Calculated properties

When SrAgRu2O8 (space group C2/m) is calculated with r2SCAN meta-GGA, the mean local plus induced spin moment per Ru atom is 1.49 μ_B.